Computed values

Task: estimate the r²SCAN+rVV10 result for Ti(0001) on top of fluorite-type BaF2(110).
Answer: film–substrate separation 2.25 Å

Q: What does r²SCAN with HSE06 band edges give for the interface between Hf2Ga3 and SiGe(110) (remark: this method failed its lab check)?
A: The electron injection barrier is 0.59 eV and the hole injection barrier is 0.45 eV.

Task: estimate the r²SCAN with HSE06 band edges result for Fe3Si on c-BN(001) (remark: this method failed its lab check).
Answer: electron injection barrier 3.38 eV and hole injection barrier 2.40 eV

Q: What does r²SCAN+rVV10 give for I41/amd HfSiO4(110) on F-43m BN(110)?
A: The interfacial work of separation is 1.71 J/m^2, the minimum interfacial distance is 1.49 Å and the interface dipole is -1.16 eV.

Q: What does r²SCAN with HSE06 band edges give for the interface between HfN and c-BN(001) (remark: this method failed its lab check)?
A: The electron injection barrier is 3.67 eV and the hole injection barrier is 2.11 eV.

Q: What does HSE06 give for the interface of C49-TiSi2(010) on Si(001) (remark: an idealized interface; the same calculation in r2SCAN failed its lab check)?
A: The electron Schottky barrier height is 0.53 eV and the Φ_Bp is 0.62 eV.

Q: What does r²SCAN+rVV10 with HSE06 band edges give for Pa-3 PdAs2(111) on P63/mmc WSe2(0001) (remark: this method failed a lab check: a barrier's change between two metals on one substrate)?
A: The electron injection barrier is 0.34 eV and the hole injection barrier is 1.08 eV.

Q: What does r²SCAN+rVV10 give for I-42d AgInSe2(110) on F-43m CdSe(110) (remark: not checked against measurements)?
A: The valence band offset of AgInSe2 with respect to CdSe is 0.44 eV and the conduction band offset of AgInSe2 with respect to CdSe is -0.13 eV.

Q: What does r²SCAN+rVV10 give for Ni3N(10-11) deposited on RbN3(112) (remark: this method failed a lab check: work of separation)?
A: The interfacial work of separation is 1.05 J/m^2.

Q: What does r²SCAN+rVV10 give for monolayer Sb2Te3/Ni(111)?
A: The ideal work of separation (unrelaxed) is 1.564 J/m^2, the vertical separation d_z at the interface is 2.136 Å, the WF of the contact is 4.973 eV and the shift of the vacuum level caused by the 2D overlayer is -0.543 eV.

Q: What does r²SCAN give for MoSi2 on Si(001), with segregated Y?
A: The interface energy E_int is 1.33 J/m^2.

Q: What does r²SCAN+rVV10 give for I4/mmm TaNi2(001) on R-3c AlF3(01-12) (remark: this method failed a lab check: work of separation)?
A: The interfacial work of separation is 0.59 J/m^2.